Simulation summary

When BiAlO3 (bismuth aluminum oxide) (space group R3c, rhombohedral) (at 5 GPa) is calculated with AM05, the calculated smallest direct gap is 2.916 eV.
We ran HSE06 on HfZr4O10 (space group R-3m) and found that its calculated smallest direct gap is 5.365 eV.